Simulation summary

compound; space group; functional; remark; average electron effective mass [m_e]
NaInP2Se3S3; P1; LDA; -; 0.33
HfSiGe2O8; Cmm2, orthorhombic; r²SCAN; -; 0.36
TiAuGa; F-43m; LMBJ; -; 0.82
LiVCoAl; F-43m, cubic; TASK; -; 0.50
Rb5HBr3F; Cm; r2SCAN+SOC; -; 0.76
AlB4N5; Imm2, orthorhombic; GFN1-xTB (tight binding); doubtful; 1.44
KSnSeS2; P1, triclinic; GGA-PBEsol; -; 0.60
Be3ZnAt8; C2, monoclinic; r2SCAN+D3(BJ); -; 0.59
Cd2SiGePSbAs2; P1, triclinic; HSE; -; 0.08
YSbO4; P2_1/c, monoclinic; r²SCAN; -; 0.44
ordered LiTe0.75S0.25; P1, triclinic; GGA-PBEsol; -; 0.11
KInSi2O6; C2/c; GGA-PBEsol; -; 0.43
Mg3Al2O6; R3m, rhombohedral; GGA-PBEsol; -; 0.34
Zn2ZrO4; C2/m, monoclinic; SCAN+rVV10; -; 0.38
AuIrS2; R-3m, rhombohedral; r²SCAN; -; 0.38
HfAuIn; F-43m; r²SCAN; -; 0.36
GaSeBr; P2_1/m, monoclinic; LDA; -; 0.32
LiFeF6; P312, trigonal; r²SCAN; doubtful; 5.22
Rb2TlInTe2; Pm, monoclinic; HSE; -; 0.37
RbKCa2As2; P4mm; GGA-PBEsol; -; 0.23
NaMgBi; F-43m, cubic; r²SCAN; -; 0.04
SnPbSi2Se6; P312; HLE17; doubtful; 0.60
YSc2AlO6; R3; TASK; -; 2.31
In3Ga2As4P; Cm, monoclinic; SCAN+rVV10; doubtful: the cell isn't fully relaxed; 0.02
Sn3NO4F3; R3, rhombohedral; HSE; -; 1.82
Pb3CdS4; R-3m, rhombohedral; BEEF-vdW; -; 0.20
NaIn2GaI4; P2/m, monoclinic; TM; -; 0.27
Mg2CdZnO4; P-4m2, tetragonal; r2SCAN+D3(BJ)-ATM; -; 0.29
K4H3Br; Pmmm, orthorhombic; r²SCAN; -; 0.53
Cs3Nb2BiO9; P-3m1; GGA-PBEsol; -; 0.35
PdSiS3; C2/m, monoclinic; r2SCAN+rVV10; -; 0.55
Sr4PBiO; I4mm, tetragonal; r²SCAN; -; 0.27